formula	system	method	remark	result
adsorbate-free AlN(10-10)	ordered monolayer of the sulfonic acid C8H18O3S (R-SO3H → RSO3* + H*, R = octyl, H* on a surface anion), molecules packed at 3.24 per nm², 1 to a cell	BEEF-vdW on rev-vdW-DF2 geometries	this kind of calculation missed its lab check; such changes were mostly too negative	change in work function on coating (the step in the vacuum level, with no band bending) -0.65 eV
clean rutile TiO2(110) slab	ordered monolayer of the sulfonic acid C6H6O3S (R-SO3H → RSO3* + H*, R = phenyl, H* on a surface anion), molecules packed at 2.61 per nm², 1 to a cell	r²SCAN+rVV10 on rev-vdW-DF2 geometries	this kind of calculation missed its lab check; sensitive to the slab's thickness; such changes were mostly too negative	change in work function on coating (the step in the vacuum level, with no band bending) -1.19 eV
unpassivated (10-10) face of wurtzite ZnO	ordered monolayer of the phosphonic acid C6H6F9O3P (R-PO(OH)2 → RPO3H* + H*, R = 1H,1H,2H,2H-perfluorohexyl, H* on a surface anion), molecules packed at 2.39 per nm², 2 to a cell	r²SCAN+rVV10 on rev-vdW-DF2 geometries	this kind of calculation missed its lab check; such changes were mostly too negative	change in work function on coating (the step in the vacuum level, with no band bending) 0.98 eV
bare Pd(111) surface	ordered monolayer of the thiol C4H10S (R-SH → RS* + ½ H2, R = butyl), molecules packed at 3.81 per nm², 1 to a cell	r²SCAN+rVV10 on rev-vdW-DF2 geometries	this kind of calculation missed its lab check; r2SCAN+rVV10's magnetism here may be an artefact; such changes were mostly too negative	change in work function on coating -1.53 eV
bare GaN(10-10)	ordered monolayer of the carboxylic acid C13H10O2 (R-COOH → RCOO* + H*, R = biphenyl-4-yl, H* on a surface anion), 4.06 molecules per nm², 2 per cell	rev-vdW-DF2	this kind of calculation missed its lab check; such changes were mostly too negative	change in work function on coating (the step in the vacuum level, with no band bending) -1.33 eV
bare Ir(111) surface	ordered monolayer of the carboxylic acid C13H23F3O2 (R-COOH → RCOO* + ½ H2, R = 12,12,12-trifluorododecyl), molecules packed at 3.14 per nm², 1 to a cell	BEEF-vdW on rev-vdW-DF2 geometries	this kind of calculation missed its lab check; such changes were mostly too negative	change in work function on coating -1.12 eV
clean rutile SnO2(110) slab	ordered monolayer of the carboxylic acid C7HF5O2 (R-COOH → RCOO* + H*, R = pentafluorophenyl, H* on a surface anion), molecules packed at 3.11 per nm², 2 to a cell	rev-vdW-DF2	this kind of calculation missed its lab check; sensitive to the slab's thickness; such changes were mostly too negative	change in work function on coating (the step in the vacuum level, with no band bending) -0.64 eV
bare Nb(110) surface	ordered monolayer of the phosphonic acid C4H11O3P (R-PO(OH)2 → RPO3H* + ½ H2, R = butyl), molecules packed at 4.34 per nm², 1 to a cell	rev-vdW-DF2	this kind of calculation missed its lab check; such changes were mostly too negative	change in work function on coating -2.34 eV
adsorbate-free RuO2(110)	ordered monolayer of the carboxylic acid C9H18O2 (R-COOH → RCOO* + H*, R = octyl, H* on a surface anion), molecules packed at 5.1 per nm², 2 to a cell	rev-vdW-DF2	this kind of calculation missed its lab check; r2SCAN+rVV10's magnetism here may be an artefact; such changes were mostly too negative; not every molecule is bonded to the surface; protons moved, so the layer isn't quite the equation's product; without spin, though the layer may be magnetic	change in work function on coating -1.30 eV
adsorbate-free NiAl(110)	ordered monolayer of the thiol C11H25NS (R-SH → RS* + ½ H2, R = 11-aminoundecyl), molecules packed at 3.46 per nm², 2 to a cell	r²SCAN+rVV10 on rev-vdW-DF2 geometries	this kind of calculation missed its lab check; such changes were mostly too negative	change in work function on coating -1.91 eV
bare (010) facet of the β polymorph of Ga2O3	ordered monolayer of the amine C6H7N (R-NH2 → RNH2*, R = phenyl), molecules packed at 1.46 per nm², 1 to a cell	rev-vdW-DF2	this kind of calculation missed its lab check; such changes were mostly too negative	change in work function on coating (the step in the vacuum level, with no band bending) -1.59 eV
bare Rh(111) surface	ordered monolayer of the sulfonic acid C8H18O3S (R-SO3H → RSO3* + ½ H2, R = octyl), molecules packed at 4.02 per nm², 1 to a cell	rev-vdW-DF2	this kind of calculation missed its lab check; such changes were mostly too negative	change in work function on coating -2.64 eV
H-covered diamond(111) with one H per top C site	ordered monolayer of the alkene C8H8 (C-H* + R-CH=CH2 → C-CH2CH2R*, R = phenyl), molecules packed at 5.21 per nm², 2 to a cell	BEEF-vdW on rev-vdW-DF2 geometries	this kind of calculation missed its lab check; such changes were mostly too negative	change in work function on coating (the step in the vacuum level, with no band bending) -0.29 eV
adsorbate-free RuAl(110)	ordered monolayer of the amine C12H27N (R-NH2 → RNH2*, R = dodecyl), molecules packed at 3.19 per nm², 2 to a cell	r²SCAN+rVV10 on rev-vdW-DF2 geometries	this kind of calculation missed its lab check; r2SCAN+rVV10's magnetism here may be an artefact; such changes were mostly too negative	change in work function on coating -2.38 eV
bare Ta(110)	ordered monolayer of the alcohol C10H5F17O (R-OH → RO* + ½ H2, R = 1H,1H,2H,2H-perfluorodecyl), 3.72 molecules per nm², 2 per cell	BEEF-vdW on rev-vdW-DF2 geometries	this kind of calculation missed its lab check; such changes were mostly too negative	change in work function on coating -0.04 eV